rev-vdW-DF2 run on reaction Hf(N(CH3)2)(NH3)(Cp)* → Hf(N(CH3)2)(NH2)(Cp)* + H* on Hf/N-terminated HfN(100) (remark: the barrier may be too low, as DFT didn't follow the whole path) finished: N-H distance in the transition state (breaking bond) = 1.35 Å, magnitude of the transition state's imaginary frequency (rigid slab) = 1293 cm-1, net Bader charge on the adsorbate in the transition state = -0.61 e, zero-point correction to the forward barrier = -0.18 eV